First-principles data

Within PBE+D3(BJ), CrVS4 (space group No. 10) (+2% biaxial strain in the (001) plane, other dimensions held) is found to have a total magnetic moment per atom of 0.30 μB/atom.
Within DFT (PBEsol), Zr2WVO8 (space group No. 65) (-0.5% biaxial strain in the (001) plane) is found to have a total magnetic moment per atom of 0.25 μB/atom.
Within PW91, La2FeVS6 (space group No. 225) is found to have a total magnetic moment per atom of 0.42 μB/atom.
Ca2MnCoO6 (space group No. 123) was studied in DFT (PBE), where its total magnetic moment per atom equals 0.49 μB/atom.
Within DFT-LDA, MnTe (space group No. 194) (+0.5% biaxial strain in the (11-20) plane) is found to have a total magnetic moment per atom of 0.00 μB/atom.
Within DFT (PBEsol), K3VBi2O9 (space group No. 123) is found to have a total magnetic moment per atom of 0.03 μB/atom.
Within DFT (PBE), Cr3NiO6 (space group No. 146) (remark: not the ground state; doubtful) is found to have a total magnetic moment per atom of 1.00 μB/atom.
Within DFT (PBE), lacunar spinel Mo4AlS8 (space group No. 216) (+0.75% biaxial strain in the (001) plane) is found to have a total magnetic moment per atom of 0.00 μB/atom.
Within r2SCAN meta-GGA, ScFeO3 (space group No. 99) (remark: not the ground state) is found to have a total magnetic moment per atom of 1.00 μB/atom.
Within PBE+U, Lu4Mn3O10 (space group No. 139) is found to have a total magnetic moment per atom of 0.76 μB/atom.
Within DFT (PBE), cubic perovskite SrRuO3 (at 3 GPa) (remark: not the ground state) is found to have a total magnetic moment per atom of 0.40 μB/atom. In the lab, SrRuO3 (orthorhombic) at ambient pressure shows a saturation moment per atom of 0.28 μB (low temperature).
La3Mn3Al2C2 (space group No. 115) (at 4 GPa) was studied in DFT-LDA, where its total magnetic moment per atom equals 0.63 μB/atom.